| Formula | System | Method | Remark | Core-level O 1s binding energy (from the vacuum level of the adsorbate-free surface, calibrated to one measured line) [eV] | Core-level O 1s binding-energy shift (relative to the substrate's own line) [eV] |
|---|---|---|---|---|---|
| hydroxylated monoclinic HfO<sub>2</sub> (001) facet with 7.6 μ-OH groups per nm² | surface O atom (bonded to H and 2 Hf, and to Ti of the adsorbate; 0.1 Å above the adsorbate-free surface's top heavy atom) beside the adsorbed product of the step O-H* + Ti(OiPr)4 → O-Ti(OiPr)3* + iPrOH, θ = 0.95 nm⁻² | HSE06 ΔSCF on r2SCAN+rVV10 geometries | its lab check passed, but had no case like this; the product may have lower forms | 537.27 | 1.96 |